According to r2SCAN+rVV10, monoclinic Sr3Al2P4 (C2/c, No. 15) has a shear modulus of 34 GPa and a Young's modulus of 86 GPa.

At the PBEsol level, rhombohedral MgNi4Ga3 (R-3m, No. 166) shows a shear modulus of 54 GPa and a Young's modulus of 145 GPa.

According to r²SCAN, cubic InNbO3 (Fd-3m, No. 227) has a shear modulus of 77 GPa and a Young's modulus of 193 GPa.

At the r2SCAN+rVV10 level, monoclinic SrGeS3 (P21/c, No. 14) shows a shear modulus of 17 GPa and a Young's modulus of 43 GPa.